DFT results

Formula, Symmetry, System, Method, Remark, Result
Ba2 Zn1, "I4/mcm, no. 140", "(101) face, 13.7 Å thin film", DFT-PBEsol, -, density of states within about 0.2 eV of the Fermi level 1.289 states/eV per atom
Ag4 Cu1 In1, "P4/mmm, no. 123", "(110) face, 6.3 Å thin film", DFT-PBEsol, doubtful, density of states within about 0.2 eV of the Fermi level 0.467 states/eV per atom
Au1 Ta5, "Cmmm, no. 65", "(100) face, 5.1 Å thin film", MS-B86bl, -, density of states within about 0.2 eV of the Fermi level 1.037 states/eV per atom
As1 La1 O1 Rh1, "P4/nmm, no. 129", "(100) face, 4.1 Å thin film", DFT-r2SCAN, -, density of states within about 0.2 eV of the Fermi level 0.852 states/eV per atom
Au4 Cr1 Pd4, "I4/mmm, no. 139", "(100) face, 8.4 Å thin film", DFT-HSE06, not the ground state, density of states within about 0.2 eV of the Fermi level 0.304 states/eV per atom; spin polarisation near the Fermi level 0.84 %; largest spin moment on one atom 3.649 μB
D023 MgAg3, -, -, SCAN+rVV10, -, density of states within about 0.2 eV of the Fermi level 0.236 states/eV per atom
Al1 Co1 Cu1 Ni1, "F-43m, no. 216", "(110) face, 6.0 Å thin film", DFT-r2SCAN, -, density of states within about 0.2 eV of the Fermi level 0.485 states/eV per atom; spin polarisation near the Fermi level -15.78 %; largest spin moment on one atom 1.584 μB
Au1 Pt3 Zn4, "P4/mmm, no. 123", "(110) face, 6.0 Å thin film", WC, doubtful, density of states within about 0.2 eV of the Fermi level 0.365 states/eV per atom
Ta5Mo3, P4/mmm, "(110) surface, 6.8 Å film", DFT-r2SCAN, -, density of states within about 0.2 eV of the Fermi level 0.906 states/eV per atom
Au3 Ca2 Sr1, "P4/mmm, no. 123", -, rev-vdW-DF2, -, density of states within about 0.2 eV of the Fermi level 0.680 states/eV per atom
Ag7 Pt3, -, "slab cut parallel to the (110) plane, approx. thickness: 9 Å, orientation: {111} (parent cubic basis), substitution: Au for outermost Ag", DFT-HSE06, -, density of states within about 0.2 eV of the Fermi level 0.315 states/eV per atom
As2 W1, "C2/m, no. 12", -, DFT-PBEsol, -, density of states within about 0.2 eV of the Fermi level 0.389 states/eV per atom
Ag1 Au1 Zr4, "P4/mmm, no. 123", "(110) face, 4.6 Å thin film", SG4, -, density of states within about 0.2 eV of the Fermi level 1.397 states/eV per atom
C1 Hf1 N1 Ta1, "R-3m, no. 166", "(11-20) face, 7.9 Å thin film", DFT-r2SCAN, -, density of states within about 0.2 eV of the Fermi level 0.505 states/eV per atom
Ga1 Rh2 Si1 Y1, "P4/nmm, no. 129", "(100) face, 8.1 Å thin film", DFT (LDA), doubtful, density of states within about 0.2 eV of the Fermi level 0.548 states/eV per atom
Ni6BSn2, Fm-3m, "(111) surface, 17.4 Å film", DFT-HSE06, -, density of states within about 0.2 eV of the Fermi level 0.444 states/eV per atom
Ir1 La2 Pd1, "Fm-3m, no. 225", "(110) face, 5.0 Å thin film", DFT-r2SCAN, -, density of states within about 0.2 eV of the Fermi level 0.592 states/eV per atom
Ni1 Zn3 Zr4, "P4/mmm, no. 123", "(110) face, 6.9 Å thin film", DFT-PBEsol, -, density of states within about 0.2 eV of the Fermi level 1.040 states/eV per atom
Ag1 Au1 Pd1 Sn1, "F-43m, no. 216", -, BEEF-vdW, -, density of states within about 0.2 eV of the Fermi level 0.370 states/eV per atom; mean Fermi velocity 8.921 10⁵ m/s
N4 Ti1 V1 Zr2, "R3m, no. 160", "(11-20) face, 7.7 Å thin film", DFT-PBEsol, -, density of states within about 0.2 eV of the Fermi level 0.545 states/eV per atom
Ge1 Hf1 V1, "P4/nmm, no. 129", "(100) face, 11.0 Å thin film", DFT-HSE06, -, density of states within about 0.2 eV of the Fermi level 0.454 states/eV per atom
V5Ir, Cmmm, -, r2SCAN+SOC, -, density of states within about 0.2 eV of the Fermi level 0.729 states/eV per atom
WInO4, P21/c, "(001) surface, 8.0 Å film", DFT-PBEsol, -, density of states within about 0.2 eV of the Fermi level 0.228 states/eV per atom
Os1 Si3 Th1, "I4mm, no. 107", "(100) face, 10.5 Å thin film", MS-PBEl, -, density of states within about 0.2 eV of the Fermi level 0.391 states/eV per atom